| formula | system | method | remark | Zr 3d XPS binding energy difference (solid vs. Fermi level minus gas-phase ZrF4 vs. vacuum level) [eV] |
|---|---|---|---|---|
| sandwich of non-crystalline ZrO2 between TiN(001) slabs (oxygen content raised by 5.2 atoms per nm²) | Zr atom (bonded to 8 O at 2.09 to 2.67 Å; bonded to the added O; 3.7 Å into the amorphous ZrO2 from the electrode's outer plane) at interstitial O (1.9 Å into the amorphous ZrO2 from the electrode's outer plane) in a stack | PBEsol ΔSCF on r2SCAN geometries | atoms' shifts narrowly missed their lab check; one small model of the interface; includes a wider rearrangement of the stack; the oxide's binding energies are probably too high | -8.93 |